Computed values

capacitor stack at 0 V (film: wurtzite AlN (0001), both electrodes: Ru (0001)), 8 cation planes thick, hcp Ru strained to fit the film, abrupt single-domain model, with 1/3 N added for each outermost cation at its top interface, polarized toward the top interface, at the interface that the polarization points toward | r²SCAN+rVV10 (remark: not checked against measurements) | surface density of contacts between the film's N and the electrode's Ru: 12.0 per nm² | length of the shortest contact between nitrogen in the film and ruthenium in the electrode: 1.96 angstrom | average N(film)–Ru(electrode) contact distance: 1.97 angstrom | surface density of contacts between the film's Al and the electrode's Ru: 16.0 per nm² | length of the shortest contact between aluminum in the film and ruthenium in the electrode: 2.73 angstrom | average Al(film)–Ru(electrode) contact distance: 2.99 angstrom